Simulation summary

We ran rev-vdW-DF2 on the band of the C-C stretch of CH3 bonded to C (2 modes per cell) at the reacting site after the step ZnEt* → Zn* + Et* (earlier: ZnEt2 dissociates at its bond to Et) on clean Ru(0001) surface (cell covering 1.0 square nanometres) (remark: not checked against measurements; the product may have lower forms) and found that its absolute IR intensity A per cell (E-field perpendicular to the surface) is 1.1 km/mol.

We ran HSE06 on Ti on Al's site next to Zr on Al's site in wurtzite AlN [P63mc] (charge 0, spin 1, about Cs symmetry, nucleus: N with 3 Al at 1.88 to 1.92 Å, 1 Ti at 2.04 Å and 1 Zr at 2.70 Å, 2.04 Å from the atom with the most spin) (remark: the ground state is unsure) and found that its ¹⁴N A-tensor eigenvalue of smallest magnitude is -1.18 MHz, its ¹⁴N principal hyperfine coupling constant (middle by magnitude) is -2.08 MHz, its ¹⁴N HFC tensor principal value of greatest magnitude is -3.44 MHz and its core contribution to A$_{iso}$(¹⁴N) is -0.10 MHz.